Formula  Symmetry  System  Theory  Remark  Result
Al(CH3CH(CH2)CH3)2Cp adsorbed on NiAl(100) with Al termination  -  -  r2SCAN+rVV10//rev-vdW-DF2  the same calculation in rev-vdW-DF2 missed its lab check; a bond is so stretched that an adsorbate may be little more than its pieces; an adsorbate's ring lies on the surface, and has nearly left its metal  E_form vs. Al(CH3CH(CH2)CH3)2Cp(g) -3.04 eV; formation energy with Al(s), CH4(g) and H2(g) as reference states 9.23 eV
short-circuited WN(0001)/Al0.86B0.14N(0001)/WN(0001) capacitor with a wurtzite film and N-terminated electrodes  -  8 cation planes thick, ordered alloy with zigzag chains of the rarer cation, NiAs-type WN strained to fit the film, abrupt single-domain model  HSE06 band edges on the r2SCAN+rVV10 line-up  this method missed its lab check; the electrode is strained by up to 5.5%; an electrode reconstructed  φ_Bn at the interface where P points from the electrode into the film 4.37 eV; electron Schottky barrier height with polarization pointing toward the interface 4.89 eV; p-type SBH (polarization away from the interface) 1.55 eV; hole SBH at the interface on the head side of the polarization vector 1.03 eV
AlSb:Sn (F-43m, N_Sn = 2.7×10²⁰ cm⁻³, 1.56% of Al sites)  -  periodic array of neutral dopants, at the undoped r2SCAN+rVV10 lattice, no spin-orbit coupling  LAK on r2SCAN geometries  not checked against measurements  E_c(L) − E_CBM in the undoped host 0.216 eV; L-valley energy relative to the conduction band edge (doped minus undoped) 0.011 eV; E_c(Γ) − E_CBM in the undoped host 0.706 eV; doping-induced shift of the Γ valley relative to the conduction band edge 0.016 eV
reaction HfCl4(g) + 3/2 (CH3)3CNH2(g) → HfN(s) + CH3C(CH2)CH3(g) + 1/2 CH3C(CH3)NH(g) + 1/4 C2H4(g) + 4 HCl(g)  -  -  rev-vdW-DF2  this method missed its lab check, putting depositions too far uphill  reaction energy without zero-point or thermal corrections 4.25 eV; reaction free energy at 200 °C with each gas at 1 bar 1.60 eV; reaction free energy at 300 °C with each gas at 1 bar 1.16 eV; reaction free energy at 400 °C with each gas at 1 bar 0.71 eV
wurtzite GaN  -  Li at the Ga position (Li_Ga), neutral, 2 unpaired electrons, 1e20 defects/cm³, 300 K, relaxation-time approximation  PBEsol (partly with r2SCAN force constants) + T-matrix and Boltzmann transport  the same calculation in r2SCAN missed its lab check; leaves out scattering by the defect's spin or reorientation; the change in the bonds probably reaches beyond the atoms calculated; from a small supercell, whose images affect the defect strongly; sensitive to a small gap between the defect's levels  phonon frequency f_50 at 50% of the accumulated κ_ph 2.0 THz; MFP below which phonons contribute 50% of the lattice thermal conductivity 680 nm
Sc(N(CH3)2)3 adsorbed on Al/Sc-terminated Al3Sc(111) precovered with 5.4 C2H5 per nm²  -  2.03 nm² cell  optB88-vdW//rev-vdW-DF2  the same calculation in rev-vdW-DF2 missed its lab check on clean surfaces  ΔE_ads (negative for stable adsorption) -1.20 eV
bare Co(0001)  -  Si atom (in C5H16NSi2; bonded to N and 2 C, and to Co of the surface) of reacted SiMe3(NHSiMe3) (split into C5H16NSi2 (on Co) and CH3 (on Co)), coverage 0.68 per nm²  r2SCAN on r2SCAN+rVV10 geometries  other products may be lower  ground-state Bader charge of Si 2.18 e; Bader atomic charge q(Si) in the core-hole final state, hole charge counted 1.41 e; gain in QTAIM electron population of the adsorbate due to the core hole (exaggerates the charge transfer) 0.98
reaction Ru(EtCp)* + H* → Ru* + EtCpH* on Al/Ru-terminated RuAl(110)  -  EtCpH: 1-ethylcyclopentadiene  harmonic transition-state theory on rev-vdW-DF2  this method missed its lab check on barriers; DFT didn't follow the whole path  log10 k_fwd (s⁻¹ per site, unit coverages) at 200 °C -9.9; log10 k_fwd (s⁻¹ per site, unit coverages) at 300 °C -6.1; log10 k_fwd (s⁻¹ per site, unit coverages) at 400 °C -3.4; log10 of the reverse rate constant in s⁻¹ at 300 °C, per site at unit coverages 7.0
LaF3 (0001) surface  -  ligand transfer F* + AlCl2(CH3) → Cl* + AlFCl(CH3), which hands Cl to a top La atom (originally bonded to 9 F), 1.33 nm² cell  r2SCAN+rVV10  not checked against measurements; other bonds change too  net reaction energy including product desorption, relative to the separated reactants -0.34 eV; final-state energy before desorption, relative to the separated reactants -2.74 eV; product desorption energy 2.40 eV
amorphous In-Ga-Zn oxide (In:Ga:Zn = 1:3:6)  -  In atom (bonded to 5 O; to 6 O without the defect; 2.21 Å from the defect) at an O vacancy (charge 0; the missing O was bonded to 1 In, 1 Ga and 2 Zn; nearest metals Zn at 1.6 Å, Zn at 1.7 Å, In at 2.2 Å, Ga at 2.4 Å and Zn at 2.8 Å)  HSE06 on r2SCAN geometries  such values missed their lab check, which had only other elements; a learned potential made the glass  ¹¹⁵In NMR quadrupolar coupling parameter C_Q -292 MHz
RuCl2(CO)3(ads) → RuCl2(CO)2(ads) + CO(ads) on Zn-covered Ru(0001), initial Zn coverage 15.7 atoms nm⁻²  -  1.02 nm² cell  r2SCAN+rVV10//rev-vdW-DF2  the same calculation in rev-vdW-DF2 missed its lab check on clean surfaces' barriers  apparent activation barrier, referenced to the gas-phase reactant -1.58 eV; transition-state energy relative to that on the clean surface, both referenced to the gas phase 3.65 eV
amorphous SiO2 surface carrying 4.1 × 10¹⁴ OH/cm²  -  band of the bend of OH bonded to Si (mixed with the Si-O stretch of OH bonded to Si; one mode per cell) at the reacting site after the step O-H* + O-SiCl3* → (O)2SiCl2* + HCl (earlier: SiCl4 binds at O-H and loses Cl as HCl), 1.5 nm² cell  r2SCAN+rVV10  one small patch, and a learned potential made the glass; the product may have lower forms  proportion of the band due to the named motion 58 %
HfB2  P6/mmm, hexagonal  Nb diffusion via vacancies, on Hf's site, paired with a vacancy of Hf  r²SCAN  not checked against measurements; activation energies built on it missed their lab check  migration energy in the (001) plane 7.05 eV; upper limit on the migration energy for diffusion in all three dimensions 9.05 eV; peak energy of the highest impurity–vacancy exchange step, measured from the most strongly bound impurity–vacancy pair 7.05 eV
amorphous multicomponent oxide with In, Ga and Zn cations in a mole ratio of 3:1:1  -  In atom (with a share of the trapped electrons; neighbours O at 2.11, 2.16, 2.20 and 2.21 Å; nearest metal In at 2.71 Å; 2.74 Å from the defect) at interstitial H (charge -1; as a hydroxyl; nearest metals Zn at 2.4 Å, Zn at 2.7 Å, In at 2.7 Å, In at 2.9 Å and In at 2.9 Å)  r²SCAN  not checked against measurements; a learned potential made the glass; metals trap two of the electrons, and in HSE06 such forms are almost never as stable as charge +1; includes a lasting rearrangement of the glass; without the cell's charged background, about 0.2 eV higher per unit of positive charge; with the core hole its sign may differ  initial-state In 1s core-level shift (CLS) from the mean In binding energy in the defect-free film 0.41 eV; initial-state In 1s core-level shift (CLS) from the same atom's binding energy in the pristine structure 0.47 eV
interstitial Rh in amorphous Ta3N5  -  mean over cells' lowest sites  DD-PBE0 on r2SCAN geometries  not checked against measurements; a learned potential made the glass; charge or spin leaves the guest in some cells; a charge between them is left out, as it didn't stay on the guest  (1+/1−) charge transition level above the VBM 1.60 eV
low-density a-InGaZnO4 (ρ = 4.75 g/cm³)  -  O atom (neighbours Ga at 1.83 Å (which has 3 O), In at 2.03 Å (5 O), Zn at 2.10 Å (4 O); 3.14 Å from the defect) at an O vacancy (charge 0; the missing O was bonded to 1 In, 1 Ga and 1 Zn; nearest metals In at 1.6 Å, Ga at 1.7 Å, Zn at 1.8 Å, In at 3.7 Å and Zn at 4.0 Å), 1 eV broadening, energy scale calibrated to ZnO's measured peak  r2SCAN with a full core hole  not checked against measurements; a learned potential made the glass  O K-edge absorption cross section at the 1st of 3 peaks 0.50 Mb; X-ray absorption cross-section σ at the 2nd of 3 O K-edge peaks 1.03 Mb; oxygen K-edge X-ray absorption cross section at peak 3 of 3 0.65 Mb
bare (10-10) facet of hexagonal wurtzite ZnO  -  surface O atom (bonded to Zn, and to Si of the adsorbate; 1.3 Å above the adsorbate-free surface's top heavy atom) beside the adsorbed product of the step SiH3* → SiH2* + H* (earlier: SiH3(NiPr2) dissociates at its bond to NiPr2), coverage 0.75 per nm²  HSE06 ΔSCF on r2SCAN+rVV10 geometries  its lab check passed, but had no case like this; the product may have lower forms  O 1s BE (vs. E_vac of the adsorbate-free surface, one-point calibration to experiment) 535.32 eV; O 1s binding energy shift relative to the substrate peak -0.06 eV
amorphous SiO2 on an amorphous InGaZnO4 substrate  -  O atom (bonded to 1 Zn at 1.98 Å and 2 In at 2.01 to 2.03 Å; 3.0 Å from the defect's centre; 1.0 Å into the amorphous InGaZnO4 from the interface) at an O vacancy (charge 0; 2.2 Å into the amorphous InGaZnO4 from the interface) in a stack  PBEsol ΔSCF on HSE06 geometries  atoms' shifts narrowly missed their lab check; one small model of the interface  O 1s BE shift (reference: mean peak position inside the amorphous InGaZnO4, defect absent) -0.08 eV; oxygen 1s chemical shift excluding final-state screening, referred to the average photoemission line inside the amorphous InGaZnO4 film without the defect -0.18 eV; final-state term in ΔE_B(O 1s), taking the interior mean of the defect-free amorphous InGaZnO4 as zero 0.10 eV
bare cubic TaN(100), distorted  -  surface Ta atom (bonded to 5 N, and to Si of the adsorbate; 0.5 Å below the adsorbate-free surface's top heavy atom) beside intact adsorbed SiF4, coverage 0.65 per nm²  RPBE ΔSCF on r2SCAN+rVV10 geometries  its lab check passed, but had no case like this; the thin slab distorts; the surface is metastable, as it has a lower form; partly dissociated, with a bond stretched by over 18%; the slab is probably too thin, so it may be 0.4 eV off  Ta 4f7/2 binding energy shift relative to the substrate peak -0.32 eV
nitrided 4H-SiC(11-20)/SiO2 stack  -  Si atom (bonded to 4 O at 1.60 to 1.64 Å; 6.1 Å from the defect's centre; 3.5 Å into the amorphous SiO2 from the other interface) at interstitial H (charge +1; 3.1 Å into the amorphous SiO2 from the interface) in a stack  r2SCAN ΔSCF on HSE06 geometries  atoms' shifts narrowly missed their lab check; one small model of the interface; the frozen core made Si's shifts 12% too large in test molecules; includes this model's interface dipole  shift in the silicon 2p core-electron binding energy from its mean inside the pristine 4H-SiC 3.43 eV
Ni2Al3  P-3m1, trigonal  solute Sb atoms, rich limits set by the pure elements or spontaneous vacancies, ignoring other compounds  RPBE on r2SCAN geometries  the same calculation in r2SCAN missed its lab check; this route is in doubt  equilibrium E_a for Al-vacancy-assisted diffusion from the ground-state site, Ni-rich 2.35 eV; equilibrium activation energy Q for diffusion via Al vacancies in the Al-rich limit, measured from its lowest-energy site 3.34 eV
luzonite Ga3AlAs4  -  Au at the Ga position (Au_Ga), an ordered alloy  G₀W₀@r2SCAN + r2SCAN relaxation energies  spin-orbit coupling matters here, and is left out; less sure for a partly filled d or f shell; not converged with the cell's size; not checked against measurements  (1−/2−) charge transition level above the VBM 0.89 eV
A-type La2O3  -  Al at the La position paired with Al at the La position (Al_La–Al_La), charge +1, spin 1/2, about C1 symmetry, nucleus: La with 7 O at 2.35 to 2.88 Å, 2.75 Å from the atom with the most spin, mean of 2 alike  PBEsol on HSE06 geometries  -  atomic spin population (Voronoi partitioning) -0.005 electrons
the aqueous cleavage of the Sn-O bond of Sn(OH)3-OSn(OH)3 (a cluster model of SnO2) by acid hydrolysis with H3O⁺  -  4 further explicit waters, etchant at 1 mol/L, hydrolysis  ωB97M-V/SMD//B3LYP-D4  this method missed its lab check; the metal has fewer neighbors than in many solids, so may react far more easily than its film; the metal may hold too few waters; ωB97M-V's barriers on metals are below measured ones; forms with a further bridge, which can be much lower, were left out  effective activation Gibbs energy at 25 °C (maximum rise above the lowest preceding minimum, reactants included) 51.1 kJ mol⁻¹; decadic logarithm of the Eyring–Polanyi rate per bond in s⁻¹ at 25 °C with etchant at 1 mol dm⁻³ 3.8